DFT results

## tetragonal Pb2Rh in No. 140, (1 0 1) surface plane, 4.4 Å thin film
RPBE results
remark: doubtful: it includes the strain energy of another functional's geometry
surface energy: 0.4 J/m2